DFT results

crystal	case	theory	remark	activation energy of the reverse reaction from the separately adsorbed products [eV]
the reaction CH3CH2OH* → CH2CH2OH* + H* on Mo(110) precovered with 2.3 acac per nm²	1.75 nm² cell, acac: acetylacetonate	RPBE//rev-vdW-DF2	the layer has a lower arrangement that the search missed	0.84
reaction Rh(CH3C(O)CHC(CH2)O)(acac)2* → Rh(acac)2* + CH3C(O)CHC(CH2)O* on Rh(111) precovered with 23.5 B per nm²	1.57 nm² cell, acac: acetylacetonate	optB88-vdW//rev-vdW-DF2	the same calculation in rev-vdW-DF2 missed its lab check on clean surfaces' barriers; the surface itself rearranges; the layer rearranges into a higher form than its reference, and a lower one may exist; the layer has a lower arrangement that the search missed; counts from the reactant's rearranged layer; the search may have missed a lower arrangement of the layer	3.31
reaction SiH4* + Cl* → SiH3* + HCl* on Ir(111) precovered with 7.8 Cl per nm²	A = 1.03 nm²	RPBE//rev-vdW-DF2	a bond is so stretched that an adsorbate may be little more than its pieces; the layer rearranges into a higher form than its reference, and a lower one may exist; an adsorbed state may be short-lived; the search may have missed a lower arrangement of the layer; only an estimate, as no saddle converged	1.29